compound  case  functional  remark  result
the reaction Al(CH3)2Cl* + NiCl2* → Al(CH3)2Cl2* + NiCl* on Al-terminated Ni2Al3(10-11)  -  rev-vdW-DF2  a lower path, on which other bonds change too, may exist  Ni-Cl bond length in the transition state (breaking bond) 3.07 Å; dTS(Al-Cl), forming bond 3.38 Å; magnitude of the TS imaginary frequency with the slab atoms held fixed 55 1/cm; total net Bader charge of the adsorbed species in the TS geometry -3.11 e; ΔE_ZPE‡ for the forward reaction 0.01 eV
the reaction NiCl2* → NiCl* + Cl* on Ni-terminated δ-Ni2Si(100) (axes b < a < c) precovered with 3.8 N(CH3)2 per nm²  1.05 nm² cell  rev-vdW-DF2  the surface itself rearranges; the layer rearranges into a higher form than its reference, and a lower one may exist  Ni-Cl bond length in the transition state (breaking bond) 2.75 Å; magnitude of the TS imaginary frequency with the slab atoms held fixed 37 1/cm; total net Bader charge of the adsorbed species in the TS geometry -1.00 e; ΔE_ZPE‡ for the forward reaction -0.01 eV
Cl loss from adsorbed NiCl₂ to give NiCl* and Cl* on the Al/Ni termination of NiAl(110) after preadsorption of 12.8 H atoms nm⁻²  in-plane cell area 0.94 nm²  rev-vdW-DF2  the barrier may be too high, as the path starts above the reactants' lowest state; the saddle has no imaginary mode on a rigid slab; the layer rearranges into a higher form than its reference, and a lower one may exist  Ni-Cl bond length in the transition state (breaking bond) 3.13 Å; total net Bader charge of the adsorbed species in the TS geometry -1.48 e; ΔE_ZPE‡ for the forward reaction -0.01 eV
reaction NiCl2* + SiI3* → NiCl* + SiClI3* on Ni/Si-terminated NiSi(010) (axes b < a < c)  -  rev-vdW-DF2  a reactant or product has no intact minimum; further bonds break past the saddle  Ni-Cl bond length in the transition state (breaking bond) 2.66 Å; dTS(Cl-Si), forming bond 3.14 Å; magnitude of the TS imaginary frequency with the slab atoms held fixed 89 1/cm; total net Bader charge of the adsorbed species in the TS geometry -1.59 e; ΔE_ZPE‡ for the forward reaction -0.01 eV